Simulation summary

compound	symmetry	system	theory	result
hexagonal KAlSi	P6$_{3}$/mmc, no. 194	-	PBEsol	electron effective mass m* 0.34 m0
Al2B3As3Sb2	Imm2	at 16 GPa	LDA	volume 16.0 Å3/atom